DFT results

IrLiNa2O4 (P2/m) was studied in r²SCAN, where its electron density-of-states effective mass equals 6.5 m_e, its effective conduction band density of states (300 K) equals 4.2e+20 cm⁻³, its spacing of the two lowest conduction bands in the spin channel of the CBM equals 0.08 eV, its effective hole mass equals 2.7 m_e, its mdh* equals 2.4 m_e and its effective density of states at the valence band edge at 300 K equals 9.3e+19 cm⁻³. K2MnBr2F2 (I4/mmm) was studied in r²SCAN+U, where its electron density-of-states effective mass equals 0.44 m_e, its effective conduction band density of states (300 K) equals 7.4e+18 cm⁻³, its spacing of the two lowest conduction bands in the spin channel of the CBM equals 0.41 eV, its effective hole mass equals 2.9 m_e, its mdh* equals 3.1 m_e and its effective density of states at the valence band edge at 300 K equals 1.4e+20 cm⁻³.